Calculated properties

hexagonal WC (No. 187), Pd diffusion by exchange with a vacancy, occupying the W lattice site, associated with a missing W atom / r2SCAN (remark: this method missed its lab check) / activation energy of diffusion at a fixed vacancy concentration 3.00 eV
TiN (Fm-3m), Os migration by the vacancy mechanism, on Ti's site, paired with a vacancy of Ti / r2SCAN (remark: this method missed its lab check) / activation energy of diffusion at a fixed vacancy concentration 3.28 eV
hexagonal Ti2AlN (No. 194), Ga diffusion by exchange with a vacancy, occupying the Al lattice site, associated with a missing Al atom / optB86b-vdW on r²SCAN geometries (remark: the same calculation in r2SCAN missed its lab check) / activation energy of diffusion at a fixed vacancy concentration 0.66 eV
ZrSi2 (Cmcm), Ga migration by the vacancy mechanism, on Si's site, paired with a vacancy of Si, axes c < a < b / optB86b-vdW on r²SCAN geometries (remark: the same calculation in r2SCAN missed its lab check) / activation energy of diffusion at a fixed vacancy concentration 1.19 eV
hexagonal MoP (No. 187), Bi diffusion by exchange with a vacancy, occupying the P lattice site, associated with a missing P atom / RPBE on r²SCAN geometries (remark: the same calculation in r2SCAN missed its lab check) / activation energy of diffusion at a fixed vacancy concentration 2.27 eV
PtAl2 (Fm-3m), Ge migration by the vacancy mechanism, on Al's site, paired with a vacancy of Al / RPBE on r²SCAN geometries (remark: the same calculation in r2SCAN missed its lab check) / activation energy of diffusion at a fixed vacancy concentration 0.93 eV
hexagonal TaN (No. 187), Pt diffusion by exchange with a vacancy, occupying the N lattice site, associated with a missing N atom / PBEsol on r²SCAN geometries (remark: the same calculation in r2SCAN missed its lab check; an upper bound) / activation energy of diffusion at a fixed vacancy concentration 3.04 eV
Ru2Al3 (I4/mmm), Y migration by the vacancy mechanism, on Ru's site, paired with a vacancy of Ru / r2SCAN (remark: this method missed its lab check; an upper bound) / activation energy of diffusion at a fixed vacancy concentration 2.46 eV
RuSi (Pm-3m), Au migration by the vacancy mechanism, on Ru's site, paired with a vacancy of Ru / r2SCAN (remark: this method missed its lab check; may not be converged with the cell's size; an upper bound) / activation energy of diffusion at a fixed vacancy concentration 3.37 eV
orthorhombic IrSi (No. 62), Ni diffusion by exchange with a vacancy, Si sublattice, paired with V_Si, lattice parameters b < a < c / optB86b-vdW on r²SCAN geometries (remark: the same calculation in r2SCAN missed its lab check; an upper bound) / activation energy of diffusion at a fixed vacancy concentration 0.29 eV
cubic AuAl2 (No. 225), Nb diffusion by exchange with a vacancy, occupying the Al lattice site, associated with a missing Al atom / RPBE on r²SCAN geometries (remark: the same calculation in r2SCAN missed its lab check) / activation energy of diffusion at a fixed vacancy concentration 0.88 eV
cubic ZrN (No. 225), In diffusion by exchange with a vacancy, occupying the N lattice site, associated with a missing N atom / r2SCAN (remark: this method missed its lab check) / activation energy of diffusion at a fixed vacancy concentration 2.96 eV
Ta2AlC (P63/mmc), Pd migration by the vacancy mechanism, on Al's site, paired with a vacancy of Al / optB86b-vdW on r²SCAN geometries (remark: the same calculation in r2SCAN missed its lab check) / activation energy of diffusion at a fixed vacancy concentration 0.83 eV
cubic Mo3Si (No. 223), Re diffusion by exchange with a vacancy, occupying the Mo lattice site, associated with a missing Mo atom / optB86b-vdW on r²SCAN geometries (remark: the same calculation in r2SCAN missed its lab check) / activation energy of diffusion at a fixed vacancy concentration 2.72 eV
hexagonal MoC (No. 187), Pt diffusion by exchange with a vacancy, occupying the C lattice site, associated with a missing C atom / PBEsol on r²SCAN geometries (remark: the same calculation in r2SCAN missed its lab check; an upper bound) / activation energy of diffusion at a fixed vacancy concentration 2.12 eV
RhAl (Pm-3m), K migration by the vacancy mechanism, on Rh's site, paired with a vacancy of Rh / r2SCAN (remark: this method missed its lab check; may not be converged with the cell's size; an upper bound) / activation energy of diffusion at a fixed vacancy concentration 3.09 eV
hexagonal TiB2 (No. 191), Ir diffusion by exchange with a vacancy, occupying the Ti lattice site, associated with a missing Ti atom / RPBE on r²SCAN geometries (remark: the same calculation in r2SCAN missed its lab check; may not be converged with the cell's size) / activation energy of diffusion at a fixed vacancy concentration 4.48 eV
hexagonal HfB2 (No. 191), Sn diffusion by exchange with a vacancy, occupying the Hf lattice site, associated with a missing Hf atom / RPBE on r²SCAN geometries (remark: the same calculation in r2SCAN missed its lab check; may not be converged with the cell's size; an upper bound) / activation energy of diffusion at a fixed vacancy concentration 4.85 eV
cubic OsAl (No. 221), Y diffusion by exchange with a vacancy, occupying the Al lattice site, associated with a missing Al atom / PBEsol on r²SCAN geometries (remark: the same calculation in r2SCAN missed its lab check; an upper bound) / activation energy of diffusion at a fixed vacancy concentration 3.65 eV
tetragonal NbAl3 (No. 139), Pd diffusion by exchange with a vacancy, occupying the Al lattice site, associated with a missing Al atom / optB86b-vdW on r²SCAN geometries (remark: the same calculation in r2SCAN missed its lab check) / activation energy of diffusion at a fixed vacancy concentration 2.10 eV
hexagonal Pd2Si (No. 189), Zn diffusion by exchange with a vacancy, occupying the Pd lattice site, associated with a missing Pd atom / optB86b-vdW on r²SCAN geometries (remark: the same calculation in r2SCAN missed its lab check) / activation energy of diffusion at a fixed vacancy concentration 1.05 eV
HfC (Fm-3m), In migration by the vacancy mechanism, on Hf's site, paired with a vacancy of Hf / optB86b-vdW on r²SCAN geometries (remark: the same calculation in r2SCAN missed its lab check; a lower resting form isn't counted; a lower path may be missing) / activation energy of diffusion at a fixed vacancy concentration 3.28 eV
orthorhombic TiSi (No. 62), Zn diffusion by exchange with a vacancy, on the Si site, paired with a V_Si, axes b < c < a / RPBE on r²SCAN geometries (remark: the same calculation in r2SCAN missed its lab check) / activation energy of diffusion at a fixed vacancy concentration 2.78 eV
WSi2 (I4/mmm), Ir migration by the vacancy mechanism, starting from Ir on Si's site and a vacancy of Si, whose lowest pair has Ir moved to W's site / r2SCAN (remark: this method missed its lab check; may not be converged with the cell's size; an upper bound; sensitive to the numerical settings) / activation energy of diffusion at a fixed vacancy concentration 0.34 eV